- GaIn3P3Sb [Amm2]: MACE-MPA-0 (machine-learned potential) incompressibility 62 GPa
- In2Sc2La2O [I4/mmm]: SevenNet-l3i5 (machine-learned potential) incompressibility 64 GPa
- La5P4Sb [Immm]: PET-OMat-S (machine-learned potential) incompressibility 65 GPa
- PtRh6 [C2/m]: PET-OMat-S (machine-learned potential) incompressibility 246 GPa
- Hf4Si2CO [P-3m1]: HSE06 incompressibility 174 GPa
- C6H14N4O4Te2 [P-1]: rVV10 incompressibility 11 GPa
- SnTaZrSe6 [Cm], same cell size and shape as ZrTaSnS6: rVV10 incompressibility 73 GPa
- Ni5PbGe [P4/mmm], on the lattice of Pt5PbGe: HSE06 incompressibility 28 GPa
- SrPbF6 [R-3]: PBEsol incompressibility 45 GPa
- SiSeO [P31]: PET-MAD-S 1.6 (machine-learned potential) incompressibility 46 GPa
- Pb5SSe4 [C2/m]: GFN1-xTB (tight binding) incompressibility 101 GPa
- Mg4SeSTe2 [Aem2]: PET-MAD-S 1.6+D3(BJ) (machine-learned potential) incompressibility 45 GPa
- Ga5N2PAs2 [R3m]: PET-MAD-S 1.6 (machine-learned potential) incompressibility 96 GPa
- Ga3InLa4O12 [P-1]: HSE06 incompressibility 171 GPa
- Zr4C2PSe [P-6m2], same cell size and shape as Ti4C2PSe: MACE-MPA-0 (machine-learned potential) incompressibility 408 GPa
- SnFeMnV [F-43m]: PBEsol incompressibility 225 GPa
- Al4Ga2N3P3 [P3m1]: PET-MAD-S 1.6 (machine-learned potential) incompressibility 122 GPa
- cubic CaSiO3 perovskite [Pm-3m]: AFQMC incompressibility 248 GPa [lab value: bulk modulus = 232 GPa (perovskite, X-ray diffraction compression)]
- Cu8Li [I4/mmm]: r²SCAN incompressibility 135 GPa
- Sr2Ag2PtO2Se2 [I4/mmm]: MACE-MPA-0 (machine-learned potential) (remark: doubtful: it relaxed to a cell whose proportions differ from the given one's by over 8%) incompressibility 66 GPa
- Cu9Au2PtNi3 [Cm]: PET-OMat-S (machine-learned potential) incompressibility 157 GPa
- PbZnO3 [R32]: LDA incompressibility 160 GPa
- SnGaIr2Fe4 [P-4m2], same cell size and shape as Fe4Ir2GaGe: PET-OMat-S (machine-learned potential) incompressibility 204 GPa
- In8CoLa2 [P4/mmm]: PBEsol incompressibility 67 GPa
- Li7Co [Fm-3m]: PBEsol (remark: not the ground state) incompressibility 20 GPa
- ZrMg2SiO6 [R3]: MACE-MPA-0 (machine-learned potential) incompressibility 181 GPa
- TaMoS4 [Pmmn]: r²SCAN+D3(BJ) incompressibility 58 GPa
- AlCr2LaO6 [R3]: HSE06 (remark: not the ground state) incompressibility 199 GPa
- Nb3Ta5N6 [C2/m]: HSE06 incompressibility 333 GPa
- Pu4BiAs3 [Pm-3m]: PET-OMat-S (machine-learned potential) incompressibility 65 GPa
- NiCoPdV [Pmmm]: PBEsol incompressibility 244 GPa
- ScInB2N4 [I-42m]: MACE-MPA-0 (machine-learned potential) incompressibility 221 GPa